Computed values

intermetallic Ba6SrCa2Zn3 [Cmm2, orthorhombic] (-1.5% (001) biaxial strain) was studied in r2SCAN, where its lowest optical phonon at the zone centre (negative if imaginary) equals 22.11 cm⁻¹.

Within r2SCAN+D4, the lithium thallium sulfide LiTlS [P3m1, trigonal] (applied [0001]–[1-100] shear of +3.38%) is found to have a computed band gap of 1.42 eV.

Within PET-OMat-S (machine-learned potential), intermetallic ScZrRuPt [F-43m, cubic] is found to have a shear modulus (Hill average) of 21.75 GPa, a Young's modulus (Hill average) of 62.32 GPa, an elastic constant C11 of 158.4 GPa, an elastic constant C12 of 151.9 GPa, an elastic constant C44 of 57.93 GPa and a Poisson's ratio (Hill average) of 0.433.

Within WC, intermetallic VPd5 [Cmmm, orthorhombic] is found to have a formation energy of -0.23 eV per atom.

Within HSE06, BaAl2SiSe6 [P1, triclinic] (+1.2% (010) biaxial strain) is found to have a lowest optical phonon at the zone centre (negative if imaginary) of 40.46 cm⁻¹.

La2CuAsS5 [Ima2, orthorhombic] was studied in GW (G0W0@PBE), where its computed smallest direct gap equals 2.465 eV.

ordered InGaGeTe1.5Se1.5 [Amm2, orthorhombic] was studied in HISS (remark: doubtful: the cell and its end members may not have kept one structure), where its energy of mixing from InGeGaTe3 and InGeGaSe3 in the I4mm structure equals 12.63 meV/atom.

Within mBEEF, ordered Ga0.6Al0.4P0.6Sb0.4 [Imm2, orthorhombic] is found to have a computed smallest direct gap of 0.843 eV.

Within r2SCAN, Ag2CdSiSe4 [I-42m, tetragonal] (ε_[001] = -1%, uniaxial) (remark: without LO-TO splitting) is found to have a highest zone-center phonon of 406 cm⁻¹.

Within SCAN+rVV10, GaAlNP [R3m] is found to have a volume of 15.4 Å³ per atom.

Within HSE06, ordered Cs0.5Rb0.5MgBi [P4mm, tetragonal] is found to have a highest zone-centre vibration of the computed cell of 243.1 cm⁻¹ and an energy of mixing from CsMgBi and RbMgBi in the P4/nmm structure of 2.802 meV/atom.

Within DD-RSH-CAM, the barium tin sulfide BaSn2S3 [C2/c, monoclinic] is found to have a computed smallest direct gap of 2.492 eV.

BN [F-43m] (+1.2% uniaxial strain along [111]) was studied in DD-RSH-CAM, where its computed band gap equals 6.64 eV. As measured, unstrained BN (zincblende, F-43m) has a band gap of 6.4 eV (300 K).

GaAlBAs3 [C222_1, orthorhombic] was studied in optB88-vdW (remark: doubtful: it includes the strain energy of another functional's geometry), where its formation energy equals -0.20 eV per atom.

the strontium calcium indium oxide Sr2CaInO [P4/mmm, tetragonal] was studied in HSE06, where its computed band gap equals 0.00 eV.

Within HSE03+SOC, intermetallic Hf2CrIn [P4/mmm, tetragonal] (ε_[100] = +2.4%, uniaxial) is found to have a computed band gap of 0.00 eV.

VRuCo2 [P4/mmm] was studied in SevenNet-l3i5 (machine-learned potential), where its highest zone-centre vibration of the computed cell equals 298.4 cm⁻¹.

Rh3Pd3Zn3InGa2 [Cmm2, orthorhombic] (under 4 GPa) was studied in r2SCAN, where its volume equals 14.0 Å³ per atom.

the calcium beryllium zinc sulfide CaBeZn2S4 [P3m1, trigonal] was studied in PBEsol, where its volume equals 20.2 Å³ per atom.

Ga2Se2Te [I4_1md, tetragonal] (+3% (100) biaxial strain) was studied in PET-OMat-S (machine-learned potential), where its energy relative to the unstrained cell equals 6.900 meV/atom and its mean in-plane stress, positive in tension equals 1.198 GPa.

tetragonal yttrium dicarbide [I4/mmm, tetragonal] (ε_[110] = -2%, uniaxial) was studied in HSE06 (remark: without LO-TO splitting), where its highest zone-center phonon equals 1719 cm⁻¹.

intermetallic RhCu3 [Pmmm, orthorhombic] was studied in PBEsol, where its lowest optical phonon at the zone centre (negative if imaginary) equals 116.9 cm⁻¹, its electron-phonon coupling constant λ equals 0.326 and its electrons' mean free path at 300 K equals 7.954 nm.

BiSb3Te6 [Cm] was studied in vdW-DF2, where its energy of mixing from Sb2Te3 and Bi2Te3 in the P-3m1 structure equals 0.2 meV/atom.

Within PBEsol, MgFePt2 [P4/mmm] (-0.5% biaxial strain in the (001) plane) is found to have a magnetic moment of 0.86 μB per atom.